Within r2SCAN, the V_Ta–He complex in TaN in #187 (remark: not checked against measurements) is found to have a log10 of the vacancy concentration per host atom required to trap 50% of the He at 100 °C of -56.5, a log10 of the vacancy concentration per host atom required to trap 50% of the He at 400 °C of -31.7 and a log10 of the vacancy concentration per host atom required to trap 50% of the He at 800 °C of -20.2.